Computed values

We ran HISS on Y$_{8}$As$_{4}$P$_{3}$S (No. 166) and found that its density of states within about 0.4 eV of the Fermi level is 0.140 states/eV per atom.

We ran r2SCAN on Sn substituting for Sb (next to 3 Al and 1 In) in InGaAl3Sb5 (Cm) (20% Sn) and found that its lattice constant a is 23.13 Å, its lattice constant b is 4.360 Å, its lattice constant c is 6.297 Å, its mean distance from the doped site to its 4 nearest neighbours is 2.717 Å and its change in volume per atom is 0.243 %.

We ran PET-OMat-S (machine-learned potential) on IrNi4Zn5 (P4/mmm) and found that its bulk modulus is 158 GPa.

When a neutral Ru vacancy in Hf2RuGe2 (P4/mbm) (30-atom cell) is calculated with PBEsol, the density of states within about 0.4 eV of the Fermi level is 0.386 states/eV per atom.

When Mn$_{6}$Nb$_{7}$ (No. 166) is calculated with r2SCAN, the volume is 15.4 Å³ per atom.

When Ni$_{8}$Fe$_{3}$Co (No. 69) is calculated with PBEsol+DMFT, the largest lasting moment of a d shell in the paramagnet is 2.432 μB and the largest instantaneous moment of a d shell is 2.695 μB.

When La$_{2}$CaAs$_{2}$(100) surface (No. 127) (4.0 Å slab) is calculated with r2SCAN, the density of states within about 0.2 eV of the Fermi level is 1.330 states/eV per atom.

When TiHf$_{3}$K$_{4}$S$_{8}$ (No. 166) is calculated with PBEsol, the volume is 20.9 Å³ per atom.